* CsLi2Ca2Br7 [I4/mmm]: r2SCAN+rVV10 average electron effective mass 0.67 m₀
* quadruple perovskite Fe4Cu3LaO12: r2SCAN+U average electron effective mass 16.00 m₀
* Co4YbBaO7 [Cc]: r2SCAN+U average electron effective mass 30.00 m₀
* MoFeMn2O6 [P1]: r2SCAN+U average electron effective mass 2.10 m₀
* TlLiSeO4 [P63]: r2SCAN average electron effective mass 0.97 m₀
* Tl2KF8 [C2/m]: r2SCAN average electron effective mass 5.20 m₀
* AlKP4O12 [C2/m]: r2SCAN average electron effective mass 0.56 m₀
* AcCuSbH [P3m1]: r2SCAN average electron effective mass 0.21 m₀
* MnCO7S [P21/m]: r2SCAN+U+rVV10 average electron effective mass 0.96 m₀
* Bi3SeBr7 [P3m1]: r2SCAN+rVV10 average electron effective mass 0.46 m₀
* TlNa3K2O4 [Pnnm]: r2SCAN average electron effective mass 0.44 m₀
* AcAgSe2O6 [R-3]: r2SCAN average electron effective mass 2.60 m₀
* ScPrTeO6 [P-31c]: r2SCAN average electron effective mass 0.98 m₀
* BiGaCo2Nb2 [I-42d]: r2SCAN average electron effective mass 1.40 m₀
* MnPdRuO6 [C2/c]: r2SCAN+U average electron effective mass 1.80 m₀
* Rb2MnFeC6N6 [R-3m]: r2SCAN average electron effective mass 7.70 m₀
* TlC4O2F2 [P-1]: r2SCAN average electron effective mass 1.20 m₀
* AlTlCs2H6 [Fm-3m]: r2SCAN average electron effective mass 0.55 m₀
* CaSnSe3 [R-3]: r2SCAN+rVV10 average electron effective mass 0.21 m₀
* hexagonal Ge2Sb2Te5 [P-3m1]: r2SCAN+rVV10 average electron effective mass 0.16 m₀
* WK2Se4 [Pnma]: r2SCAN+rVV10 average electron effective mass 0.91 m₀
* IrCuLa2O6 [C2/m]: r2SCAN average electron effective mass 3.00 m₀
* AlCs3F6 [R-3]: r2SCAN average electron effective mass 0.45 m₀
* Cd4MgO5 [I4/m]: r2SCAN average electron effective mass 0.19 m₀
* TlAg3TiTe4 [P-43m]: r2SCAN+rVV10 average electron effective mass 2.00 m₀
* Hf3Ag2OF12 [R-3m]: r2SCAN average electron effective mass 0.77 m₀
* Mo3SeBr7 [P3m1]: r2SCAN+U+rVV10 average electron effective mass 1.20 m₀
* VPO4 [P63mc]: r2SCAN+U average electron effective mass 3.10 m₀
* CaYV2O6 [Pc]: r2SCAN+U average electron effective mass 3.60 m₀
* SrS3 [Aea2]: r2SCAN+rVV10 average electron effective mass 1.10 m₀
* LuSbI6 [C2]: r2SCAN+rVV10 average electron effective mass 1.30 m₀
* PbRbSb [P63mc]: r2SCAN+rVV10 average electron effective mass 0.33 m₀